Calculated properties

PBE+D3(BJ) run on tetragonal FeS (space group P4/nmm), atomically thin sheet, number of layers: 1 finished: mean distance to the nearest neighbour = 2.161 Å, height between the outermost atoms = 2.446 Å, lattice constant a = 3.563 Å
PBE+D3(BJ) run on trigonal WSSe (space group P-3m1), neutral selenium-site vacancy (V_Se), 24 atoms per supercell finished: mean outward shift of the defect site's first shell of neighbours = -0.067 Å, largest shift of a host atom = 0.083 Å
AM05 run on PtPdSi2 (space group Pmn21), (100) surface, 5.3 Å film finished: density of states within about 0.2 eV of the Fermi level = 0.415 states/eV per atom
GGA-PBE run on orthorhombic Ti2CoNiSi2 (space group Pmn21) finished: density of states within about 0.4 eV of the Fermi level = 0.714 states/eV per atom